Computed values

With DFT-PBEsol, we obtain for the band of the symmetric Si-C stretch of CH3 bonded to Si (mixed with the Si-O stretch of O bonded to C and Si; motion of the slab's own bonds; one mode per cell) at the reacting site after the step O-H* + SiMe3(OMe) → O-SiMe2(OMe)* + CH4 on α-cristobalite SiO2(101) with 4.9 single silanols per nm² (1.6 nm² cell) (remark: not checked against measurements; the product may have lower forms; less sure, as it couples to atoms that were held; rough, from few k-points) an infrared intensity per cell, sum of the two in-plane polarizations of 19 km/mol.